Calculated properties

Q: What does LAK on r2SCAN geometries give for a Ga atom (bonded to 4 O; 3.46 Å from the defect) at interstitial H (charge -1; as a hydroxyl; nearest metals Zn at 2.3 Å, Ga at 2.3 Å, In at 2.6 Å, In at 2.8 Å and In at 2.8 Å) in amorphous InGaZnO4 of low density (4.75 g/cm³) (remark: such values missed their lab check; a learned potential made the glass; it may ionize in a larger cell; metals trap two of the electrons, and in HSE06 such forms are almost never as stable as charge +1; includes a lasting rearrangement of the glass)?
A: The C_Q (e²qQ/h) of ⁷¹Ga is 25.8 MHz.